First-principles data

compound & symmetry & system & theory & remark & electron effective mass [m0] \\
\hline
Cs4CdZnGe2 & C2/m & - & r²SCAN & - & 0.52 \\
CsMgIrCl6 & P312 & - & HLE17 & doubtful & 5.33 \\
C5FeO5 & C2/c, No. 15 & at a pressure of 6 GPa & r²SCAN+rVV10 & - & 3.56 \\
Se2S & P21, No. 4 & -1.2% biaxial strain parallel to (001) & rev-vdW-DF2 & doubtful: it relaxed to a cell whose proportions differ from the given one's by over 8% & 0.35 \\
As2O3 & R3m & -1% uniaxial strain along [1-100] & GLLB-SC & - & 0.46 \\
AlGeP & P3m1 & - & rSCAN & - & 0.35 \\
GaNbO4 (gallium orthoniobate) & C2/m, No. 12 & +4.5% biaxial strain parallel to (001) & PBEsol & doubtful & 1.38 \\
rock-salt strontium monosulfide & Fm-3m, No. 225 & - & PBEsol & - & 0.40 \\
Mo2WS6 & - & sheet, +4.5% in-plane biaxial strain & HSE06 & - & 0.27 \\
ordered Mg0.5Cd0.25Zn0.25O & P3m1, No. 156 & +1.2% biaxial strain parallel to (0001) & HSE06 & - & 0.34 \\
ordered Cs0.5K0.5IO3 & Pm, No. 6 & +0.75% biaxial strain parallel to (001) & vdW-DF-cx & - & 0.63 \\
CuYSTe & P21/c, No. 14 & shear strain of +2.25% between the [010] and [100] directions & HSE06 & - & 0.50 \\
zinc-blende beryllium telluride & - & (111)-plane biaxial strain: +1.6%, cell clamped out of plane & PBEsol & - & 0.35 \\
c-trihafnium tetranitride & - & [111] axis strained uniaxially by -2.4% & HSE06 & - & 0.39 \\
TlNa2Br3 & Immm, No. 71 & - & PBEsol & - & 0.58 \\
Zn2HgSnS4 & I-42m, No. 121 & -1% biaxial strain parallel to (001) & r²SCAN & doubtful & 0.66 \\